1. rhombohedral V$_{3}$BiSb (#166): optB86b-vdW (remark: doubtful: it includes the strain energy of another functional's geometry) ΔH$_{f}$ 0.02 eV per atom
2. GeSiO4 (P21/c), (001) surface, 9.4 Å film: DFT (PBE) CBM depth below vacuum 4.63 eV
3. rhombohedral InGaO$_{3}$ (#161), neutral O self-interstitial, periodic cell with 40 atoms: r2SCAN meta-GGA largest displacement of a host atom 0.928 Å
4. rhombohedral TiNbRu$_{4}$Al$_{2}$ (10$\bar{1}$0) surface (#166), slab thickness = 3.7 Å: r2SCAN meta-GGA work function Φ 4.24 eV
5. monoclinic CdSnO$_{3}$ (100) surface (#12), slab thickness = 5.8 Å: HSE06@PBE CBM depth below vacuum 5.99 eV
6. hexagonal ordered Sn$_{0.5}$Si$_{0.5}$C (11$\bar{2}$0) surface (#186), slab thickness = 8.4 Å: DFT (PBE) avg. NN distance r$_{NN}$ 1.922 Å, separation of the film's two opposite outermost atomic planes 7.294 Å, shortest nearest-neighbor distance 1.807 Å
7. BiSi2NbO8 (I-4m2), (100) surface, 3.4 Å film: r2SCAN meta-GGA CBM depth below vacuum 5.27 eV
8. hexagonal AuCu (11$\bar{2}$0) surface (#187), slab thickness = 7.1 Å: DFT (PBE) work function Φ 4.78 eV